Compound  Case  Theory  Remark  Result
thermal ALD of Rh on Rh(111) from Rh(C2H4)2Cp, then chd  doses: 10 Pa for 2 s then 100 Pa for 10 s, with 5 s purges, chd: 1,3-cyclohexadiene  a mean-field microkinetic model on optB88-vdW//rev-vdW-DF2 (worse than guessing on published processes)  this model missed its lab check; the model has no sink for the precursor's carbon, so any that stays limits growth; no growth of Rh, with solid C favoured; that may be false, as this functional puts deposition too far uphill; not yet steady  net number of Rh atoms deposited per unit area per cycle at 200 °C 0.046 atoms/nm²
thermal ALD of RhSi on Si-terminated MnP-type RhSi(011) (axes b < a < c) from Rh(Me-amd)(CO)2, then SiH3Cl  doses: 10 Pa for 2 s then 100 Pa for 10 s, with 5 s purges, Me-amd: N,N'-dimethylacetamidinate  a mean-field microkinetic model on optB88-vdW//rev-vdW-DF2 (worse than guessing on published processes)  this model missed its lab check; growth from the precursor alone may be false; the precursor already loosens a ligand as it lands; the model has no sink for the precursor's carbon, so any that stays limits growth; some by-products' volatility is assumed; unlimited, CVD-like growth from an endless supply of gas, off the film's composition, with solid C favoured  net number of Rh atoms deposited per unit area per cycle at 300 °C 670 atoms/nm²; net number of Si atoms deposited per unit area per cycle at 300 °C 160 atoms/nm²; net number of Rh atoms deposited per unit area per cycle at 400 °C 23000 atoms/nm²; net number of Si atoms deposited per unit area per cycle at 400 °C 480 atoms/nm²